Formula	Space group	Case	Functional	Remark	Formation energy [eV]
hexagonal ScAs	P6_3/mmc, no. 194	neutral As self-interstitial, in the scandium-rich limit, using a cell of 32 atoms	DFT (PBEsol)	-	4.30
tetragonal Zr2Ti2CrN5	I4/mmm, no. 139	neutral missing Cr atom, relative to the pure elements, supercell of 50 atoms	SevenNet-0 (machine-learned potential)	-	-0.09
cubic KTaO3	Pm-3m, no. 221	neutral H in an interstitial position, relative to the pure elements, supercell of 40 atoms	DFT-LDA	doubtful: it includes the strain energy of another functional's geometry	0.61
orthorhombic RuAgO3	Pmmm, no. 47	neutral O self-interstitial, relative to the pure elements, supercell of 30 atoms	r2SCAN meta-GGA	-	1.60